DFT results

Calculations on monoclinic AsInK in C2/m with HSE06 yield an avg. distance from K to its 4 NNs of 3.355 angstrom.